| compound | space group | system | functional | formation energy E_f [eV] |
|---|---|---|---|---|
| Zr₅Ti₇O₂₄ | Pc | point defect V_Ti×, 2a site (0.47, 0.08, 0.49), Ti-rich conditions | DFT-r2SCAN | 13.81 |
| BiMnVO₅ | P-1 | point defect Vac_Bi×, in the bismuth-rich limit | r2SCAN+U | 3.36 |
| HoCuSb2 | P4/nmm | neutral Sb vacancy, site 2b at 0.75 0.25 0.5, Sb-rich | DFT-r2SCAN | 0.57 |
| tolovkite (IrSbS) | - | point defect V_Ir×, in the iridium-rich limit | DFT-r2SCAN | 3.60 |
| Fr₂TlInF₆ | Fm-3m | point defect V_F×, in the fluorine-rich limit | DFT-r2SCAN | 5.26 |
| La₃In₅ | Cmcm | point defect V_In×, Wyckoff position 4c at (0, 0.52, 0.25), In-rich limit | DFT-r2SCAN | 1.29 |
| Sb₂Se₃ | C2/m | point defect V_Sb×, Wyckoff position 4i (0.11, 0, 0.45), Sb-rich limit | r2SCAN+rVV10 | 1.89 |
| Nb₂PS₁₀ | P2₁2₁2 | point defect V_Nb×, Wyckoff position 4c at (0.21, 0.75, 0.43), Nb-rich limit | r2SCAN+rVV10 | 5.77 |
| Mn₂CoGa | Imm2 | point defect V_Mn×, 2b lattice site, (x, y, z) = (0, 0.5, 0.25), Mn-rich chemical potential limit | DFT-r2SCAN | 1.37 |
| δ-SrSiO₃ | - | point defect V_Sr×, Wyckoff position 2i (0.41, 0.77, 0.35), Sr-rich limit | DFT-r2SCAN | 10.55 |
| Ca₂MgO₃ | P-3m1 | point defect V_O×, 2d (1/3, 2/3, z) with z = 0.85, O-rich chemical potentials | DFT-r2SCAN | 7.13 |
| TiPt₈ | I4/mmm | point defect V_Pt×, 8h position, fractional coordinates 0.34, 0.34, 0, under platinum-rich conditions | DFT-r2SCAN | 0.98 |
| CdO | R3m | point defect V_O×, 3a site (0, 0, 0.53), O-rich conditions | DFT-r2SCAN | 2.45 |
| delta-Pd₂Al₃ | P-3m1 | point defect V_Al×, 1a site (0, 0, 0), Al-rich conditions | DFT-r2SCAN | 2.23 |
| BaIrIn₄ | Pmma | point defect V_Ir×, in the iridium-rich limit | DFT-r2SCAN | 1.24 |
| SrN2 | I4/mmm | neutral Sr vacancy, Sr-rich | DFT-r2SCAN | 3.49 |
| SrTiO₃ | P4mm | point defect V_Ti×, in the titanium-rich limit | DFT-r2SCAN | 14.40 |
| orthorhombic Y₃Ge₅ | - | point defect V_Ge×, 8a site (0, 0, 0.44), Ge-rich conditions | DFT-r2SCAN | 0.51 |
| MoFe₂B₄ | Immm | point defect V_Fe×, in the iron-rich limit | DFT-r2SCAN | 1.59 |
| Cr2O3 | R-3c | neutral O vacancy, O-rich | r2SCAN+U | 5.69 |
| NbV₃O₈ | Cm | point defect Vac_Nb×, in the niobium-rich limit | r2SCAN+U | 6.71 |
| InAl3N4 | Cm | neutral Al vacancy, site 2a at 0.75 0 0.09, Al-rich | DFT-r2SCAN | 9.00 |
| Ca₃La₃(BO₃)₅ | P6₃mc | point defect V_O×, Wyckoff position 6c at (0.08, 0.92, 0.98), O-rich limit | DFT-r2SCAN | 6.24 |
| φ-AgIn₂ | - | point defect V_Ag×, in the silver-rich limit | DFT-r2SCAN | 0.35 |
| Cr₃GeN | P-42₁m | point defect V_Cr×, in the chromium-rich limit, 4e position at fractional coordinates 0.21, 0.71, 0.43 | DFT-r2SCAN | 0.63 |
| CdZnSe₂ | P-4m2 | point defect V_Zn×, in the zinc-rich limit | r2SCAN+rVV10 | 3.69 |
| ZrSi₂ | Pnma | point defect V_Si×, Wyckoff position 4c at (0.17, 0.25, 0.82), Si-rich limit | DFT-r2SCAN | 1.48 |
| Hf₄CuP | P4/mcc | point defect V_Hf×, in the hafnium-rich limit | DFT-r2SCAN | 3.33 |
| La2NiTiO6 | P21/c | neutral O vacancy, site 4e at 0.25 0.72 0.46, O-rich | r2SCAN+U | 6.00 |
| CaPd₂Ge₂ | I4/mmm | point defect V_Ca×, in the calcium-rich limit | DFT-r2SCAN | 3.49 |
| Sr₂FeCrAsO₃ | P4/nmm | point defect V_O×, Wyckoff position 2c at (0.25, 0.25, 0.57), O-rich limit | DFT-r2SCAN | 5.13 |
| CdGaAsS | R3m | point defect V_Ga×, in the gallium-rich limit | DFT-r2SCAN | 4.12 |